{"formula": "AlMg3Ca2", "sg": "R-3m, rhombohedral", "xc": "r2SCAN+D4", "DOS within ~0.2 eV of EF [states/eV per atom]": 0.575}
{"formula": "ZnNiY2", "sg": "Fm-3m, cubic", "xc": "r2SCAN+rVV10", "DOS within ~0.2 eV of EF [states/eV per atom]": 0.577, "avg. Fermi velocity vF [10⁵ m/s]": 4.542}
{"formula": "Sn2Te", "sg": "P63/mmc", "xc": "HSE", "DOS within ~0.2 eV of EF [states/eV per atom]": 0.275}
{"formula": "RuNb2N", "sg": "P-6m2, hexagonal", "xc": "r2SCAN+rVV10", "DOS within ~0.2 eV of EF [states/eV per atom]": 0.946, "avg. Fermi velocity vF [10⁵ m/s]": 2.863, "direction-averaged ωp [eV]": 4.632, "Drude plasma frequency for light polarized in the basal plane [eV]": 5.236, "Drude plasma energy ħω_p along the c axis [eV]": 3.088, "directionally averaged resistivity–mean free path product [10⁻¹⁶ Ω m²]": 7.812}
{"formula": "Mo5V3", "sg": "P4/mmm, tetragonal", "case": "at 12 GPa", "xc": "r2SCAN+rVV10", "remark": "doubtful: the average over energy may be far from the value at the Fermi level itself, and can even change the other way", "DOS within ~0.2 eV of EF [states/eV per atom]": 0.515}
{"formula": "B2 ruthenium monoaluminide", "xc": "TM", "DOS within ~0.2 eV of EF [states/eV per atom]": 0.779, "avg. Fermi velocity vF [10⁵ m/s]": 5.636}
{"formula": "RuW2Mo3", "sg": "P4/mmm, tetragonal", "xc": "optB88-vdW", "DOS within ~0.2 eV of EF [states/eV per atom]": 1.005}
{"formula": "GaV4Si", "sg": "P4/mmm, tetragonal", "xc": "GGA-PBEsol", "DOS within ~0.2 eV of EF [states/eV per atom]": 0.770, "Voigt–Reuss–Hill shear modulus [GPa]": 92.65, "modulus of elasticity (Hill average) [GPa]": 238.9, "elastic tensor component C11 [GPa]": 268.8, "elastic tensor component C12 [GPa]": 172.7, "elastic tensor component C13 [GPa]": 124.3}
{"formula": "Al2Ga2AsSb3", "sg": "P3m1, trigonal", "case": "+2% biaxial strain in the (11-20) plane, other dimensions held", "xc": "DFT-LDA", "DOS within ~0.2 eV of EF [states/eV per atom]": 0.031, "E_strain [meV per atom]": 9.200, "mean in-plane stress σ∥ (positive = tensile) [GPa]": 2.640}
{"formula": "SnPb3Ge4", "sg": "P3m1", "xc": "BEEF-vdW", "DOS within ~0.2 eV of EF [states/eV per atom]": 0.306}
{"formula": "TiSeTe", "sg": "P-3m1, trigonal", "xc": "BEEF-vdW", "DOS within ~0.2 eV of EF [states/eV per atom]": 0.467}
{"formula": "NbSnS2Se2", "sg": "P-3m1", "case": "+1.2% biaxial strain in the (0001) plane", "xc": "HSE06+D3(BJ)", "DOS within ~0.2 eV of EF [states/eV per atom]": 0.301, "E_strain [meV per atom]": 3.376, "mean in-plane stress σ∥ (positive = tensile) [GPa]": 2.113}
{"formula": "ScCaB4", "sg": "P6/mmm, hexagonal", "xc": "revTPSS", "DOS within ~0.2 eV of EF [states/eV per atom]": 0.220}
{"formula": "Cu3S2", "sg": "R32", "case": "on the lattice of Pd3S2", "xc": "HSE03", "remark": "doubtful: the average over energy may be far from the value at the Fermi level itself, and can even change the other way", "DOS within ~0.2 eV of EF [states/eV per atom]": 0.875}
{"formula": "AuAg2Zn", "sg": "I4/mmm", "case": "on the lattice of AuCu2Zn", "xc": "TM", "DOS within ~0.2 eV of EF [states/eV per atom]": 0.248, "avg. Fermi velocity vF [10⁵ m/s]": 13.17}
{"formula": "Ga2BaSb", "sg": "P4mm, tetragonal", "xc": "HISS", "DOS within ~0.2 eV of EF [states/eV per atom]": 0.292, "avg. Fermi velocity vF [10⁵ m/s]": 5.325}
{"formula": "α′-Ag3In", "sg": "Pm-3m", "xc": "optB88-vdW", "DOS within ~0.2 eV of EF [states/eV per atom]": 0.315, "avg. Fermi velocity vF [10⁵ m/s]": 11.87}
{"formula": "MgAu3", "sg": "I4/mmm", "xc": "HSE", "DOS within ~0.2 eV of EF [states/eV per atom]": 0.246, "avg. Fermi velocity vF [10⁵ m/s]": 13.97}
{"formula": "CaHfNbIr2", "sg": "I-4m2", "xc": "vdW-DF-C09", "DOS within ~0.2 eV of EF [states/eV per atom]": 0.559}
{"formula": "PdO2F", "sg": "C2221, orthorhombic", "xc": "GGA-PBEsol", "DOS within ~0.2 eV of EF [states/eV per atom]": 0.482, "Voigt–Reuss–Hill shear modulus [GPa]": 28.45, "modulus of elasticity (Hill average) [GPa]": 75.92, "VRH Poisson's ratio": 0.334, "polycrystalline longitudinal elastic wave velocity vl [km s⁻¹]": 4.471, "speed of sound (shear waves, polycrystal) [km s⁻¹]": 2.231}
{"formula": "trititanium aluminide", "sg": "Pm-3m, cubic", "case": "on the lattice of Ti3In", "xc": "r2SCAN-L", "DOS within ~0.2 eV of EF [states/eV per atom]": 1.158}
{"formula": "GaZn2Ag4Mg", "sg": "P4/mmm, tetragonal", "case": "on the lattice of MgPd4Zn2Ga", "xc": "optPBE-vdW", "DOS within ~0.2 eV of EF [states/eV per atom]": 0.248}
{"formula": "In2PbS2Te2", "sg": "R3m, rhombohedral", "xc": "HISS", "DOS within ~0.2 eV of EF [states/eV per atom]": 0.258}
{"formula": "W2RhAg", "sg": "I4/mmm", "xc": "SOGGA", "DOS within ~0.2 eV of EF [states/eV per atom]": 0.924, "avg. Fermi velocity vF [10⁵ m/s]": 3.590}
{"formula": "Pb2TiS3Se3", "sg": "P3m1", "case": "on the lattice of Sn2TiS3Se3", "xc": "HSE06+D3(BJ)", "DOS within ~0.2 eV of EF [states/eV per atom]": 0.060}
{"formula": "Ta2WNbC4", "sg": "Cmmm", "xc": "LAK", "DOS within ~0.2 eV of EF [states/eV per atom]": 0.326}
{"formula": "CuNi4W", "sg": "F-43m, cubic", "xc": "GGA-PBEsol", "DOS within ~0.2 eV of EF [states/eV per atom]": 0.932, "Voigt–Reuss–Hill shear modulus [GPa]": 114.5, "modulus of elasticity (Hill average) [GPa]": 298.3, "elastic tensor component C11 [GPa]": 371.3, "elastic tensor component C12 [GPa]": 191.8, "elastic tensor component C44 [GPa]": 134.8}
{"formula": "anti-rutile dititanium nitride", "case": "+1.5% uniaxial strain along [110], other dimensions held", "xc": "r2SCAN-L", "DOS within ~0.2 eV of EF [states/eV per atom]": 0.497, "E_strain [meV per atom]": 3.178, "stress along the uniaxial loading direction (positive for tension) [GPa]": 5.776}
{"formula": "GaInTi6", "sg": "P-6m2, hexagonal", "xc": "GGA-PBEsol", "DOS within ~0.2 eV of EF [states/eV per atom]": 0.939, "Voigt–Reuss–Hill shear modulus [GPa]": 50.79, "modulus of elasticity (Hill average) [GPa]": 133.9, "elastic tensor component C11 [GPa]": 188.0, "elastic tensor component C12 [GPa]": 100.5, "elastic tensor component C13 [GPa]": 72.04}
{"formula": "BaPt4Zn", "sg": "F-43m", "xc": "rSCAN", "DOS within ~0.2 eV of EF [states/eV per atom]": 0.630}
{"formula": "Cr2AlB", "sg": "P63/mmc", "case": "-0.8% uniaxial strain along [11-20]", "xc": "DFT-LDA", "DOS within ~0.2 eV of EF [states/eV per atom]": 0.854, "E_strain [meV per atom]": 0.603, "stress along the uniaxial loading direction (positive for tension) [GPa]": -2.219}
{"formula": "InAlPdBa", "sg": "R3m, rhombohedral", "case": "on the lattice of BaPdZnIn", "xc": "GGA-PBEsol", "DOS within ~0.2 eV of EF [states/eV per atom]": 0.717, "avg. Fermi velocity vF [10⁵ m/s]": 3.974}